Crystal	Space group	Case	Functional	Remark	Result
a free-standing (110) film of 10 cation layers cut from rock salt (Fm-3m) MgO	-	at +2% biaxial strain, bare	r2SCAN+rVV10	not checked against measurements; the k-mesh can miss a band edge	ionisation energy (mean of both faces) 4.97 eV; electron affinity (mean of both faces) 2.28 eV; calculated band gap (counting any surface states) 2.69 eV
C (carbon)	Fd-3m	Mg–H defect pair (Mg_{C}–H_{i}), charge -1, atom: C with 3 C at 1.46 to 1.53 Å and 1 Mg at 1.78 Å, 1.8 Å from the defect	HSE06 ΔSCF on r2SCAN geometries	such values missed their lab check	core-level C 1s binding-energy shift (relative to the perfect crystal) -3.97 eV
the reaction CF3CO* → CF2CO* + F* on Ir(211)	-	-	harmonic transition-state theory on rev-vdW-DF2	this method missed its lab check on barriers	log10 of the forward rate constant in s⁻¹ (200 °C) 1.5; log10 of the forward rate constant in s⁻¹ (300 °C) 3.5; log10 of the forward rate constant in s⁻¹ (400 °C) 5.0; log10 of the backward rate constant in s⁻¹ (300 °C, per site at unit coverages) 2.0
elementary step HCN* → CH* + N* on CH-precovered Ru(0001) (9.8 CH/nm²)	-	A = 1.02 nm²	optB88-vdW//rev-vdW-DF2	the same calculation in rev-vdW-DF2 missed its lab check on clean surfaces' barriers; any barrier to entering the layer is left out	energy of the transition state relative to the gas-phase reactant -0.41 eV
bare (001) surface of C54-TiSi2	-	surface Ti atom (bonded to 8 Si, and to N of the adsorbate; 0.1 Å below the adsorbate-free surface's top heavy atom) beside adsorbed atomic N, surface concentration Γ = 0.64 nm⁻²	PBEsol ΔSCF on r2SCAN+rVV10 geometries	its lab check passed, but had no case like this; the thin slab distorts; the surface is metastable, as it has a lower form; its calibration, in a metal, may not carry over	core-level Ti 2p3/2 binding energy (from the Fermi level, calibrated to one measured line) 453.86 eV
CCHCHCCHC adsorbed on the Ni (111) facet	-	-	RPBE//rev-vdW-DF2	the same calculation in rev-vdW-DF2 missed its lab check	formation energy (against CH4(g) and H2(g)) 9.20 eV
O_i in a-InGaZnO4 (quench rate 3 K/ps)	-	at a site where it rests at charge 0 as a peroxide ion, with O bonded to Ga at 1.98 Å, In at 2.39 Å, In at 2.48 Å, and O bonded to Zn at 2.09 Å, Zn at 2.12 Å, Ga at 2.13 Å, Fermi level at the conduction band minimum, against ½O2	DFT (r2SCAN)	a learned potential made the glass; not checked against measurements, and a related check on crystals missed; a single hole may be bound too weakly; one site in one model	formation energy (charge -1) 0.34 eV
indium zinc oxide (amorphous, 1 In per 1 Zn)	-	O atom (bonded to 2 In and 2 Zn; 3.40 Å from the defect) at an O vacancy (charge 0; the missing O was bonded to 2 In and 3 Zn; nearest metals Zn at 1.7 Å, In at 2.0 Å, Zn at 2.2 Å, Zn at 2.6 Å and In at 2.6 Å)	HSE06 on r2SCAN geometries	such values missed their lab check; a learned potential made the glass	quadrupole coupling C_Q of ¹⁷O -2.42 MHz
Hg2Rb	Imma	r2SCAN-optimized geometry with lattice parameters a < b < c	hybrid DFT (HSE06)	-	mean Fermi velocity 6.79 ×10⁵ m/s
a-InGaZnO (In:Ga:Zn = 3:1:1)	-	98 O atoms, no defects, quench #4	DFT (r2SCAN)	not checked against measurements; a learned potential made the glass	mean initial-state O 1s binding-energy shift (of the 18 bonded to 2 In and 1 Ga, relative to the mean of all) -0.06 eV; mean initial-state O 1s binding-energy shift (of the 4 bonded to 2 In and 2 Ga, relative to the mean of all) 0.30 eV; mean initial-state O 1s binding-energy shift (of the 3 bonded to 2 In, 1 Ga and 1 Zn, relative to the mean of all) 0.24 eV; mean initial-state O 1s binding-energy shift (of the 6 bonded to 2 In and 1 Zn, relative to the mean of all) -0.45 eV; mean initial-state O 1s binding-energy shift (of the 8 bonded to 2 In and 2 Zn, relative to the mean of all) -0.04 eV; mean initial-state O 1s binding-energy shift (of the 9 bonded to 3 In, relative to the mean of all) -0.32 eV
clean vicinal Si(001)-2×1 with rebonded SB steps	-	reaction SiH2Cl2(g) → SiHCl2* + H* (dissociative adsorption) at the two atoms of the upper terrace's last dimer (bare Si and bare Si), surface supercell of 4.73 nm²	transition-state theory on rev-vdW-DF2//r2SCAN+rVV10	r2SCAN+rVV10 missed its lab check on barriers; the steps were kept buckled, though a level form with spins is lower in some methods	log10 of the rate of crossing the barrier in s⁻¹ (from the gas at 1 Torr, per free site, 400 °C) 1.4; log10 of the rate of crossing the barrier in s⁻¹ (from the gas at 1 Torr, per free site, 600 °C) 1.4; log10 of the rate of crossing the barrier in s⁻¹ (from the gas at 1 Torr, per free site, 800 °C) 1.5; log10 of the rate of crossing the barrier in s⁻¹ (from the gas at 1 Torr, per free site, 1000 °C) 1.6; log10 of the rate constant of crossing the barrier in s⁻¹ (from the adsorbed state, 400 °C) 8.8; log10 of the rate constant of crossing the barrier in s⁻¹ (from the adsorbed state, 600 °C) 9.5
O vacancy near the amorphous Al2O3/amorphous InGa3Zn2O8 interface	-	5.2 Å from interface 1 in a-Al2O3, coordinated by 4 Al, E_F at the a-InGa3Zn2O8 VBM, chemical potential referenced to O2 molecules	DFT (r2SCAN)	one site in one model; a lower structure may be missing; not checked against measurements	formation energy (charge +2) 1.23 eV